Computed values

When Al1 Mn4 O8 Zn1 [F-43m] is calculated with r2SCAN, the largest spin moment on one atom is 4.040 μB.